Calculations on a neutral Te antisite on the Se site in a sheet of Pt3TeS4Se (36-atom cell, from the pure elements) with r²SCAN+rVV10 yield a formation energy of 0.31 eV.